AuCu7Pt4 (space group P-3m1) / r²SCAN / ρλ along the worst axis 20.4 ×10⁻¹⁶ Ω m²
Cu3Zr3C (space group Fd-3m) / r²SCAN / color coordinate L* 79 / a* (CIELAB colour) 1 / CIELAB b* 7 / CIE 1976 a,b chroma 7